## MeNH2 adsorbed on Si(100)-(2×1), with one OH and one H on each dimer, and every OH on the same side of the row, undissociated, 0.85 molecules/nm²
RPA@PBEsol//r²SCAN+rVV10 results
remark: not checked against measurements
adsorption energy (negative if bound): -0.64 eV

## amorphous SiO2 bearing 4.1 OH per nm², with adsorbed CF3COOH, undissociated, 0.69 molecules/nm²
ωB97M-V//r²SCAN+rVV10 results
remark: the same calculation in r2SCAN+rVV10 missed its lab check; one small patch, and a learned potential made the glass; the surface is metastable, as it has a lower form
adsorption energy (negative if bound): -1.00 eV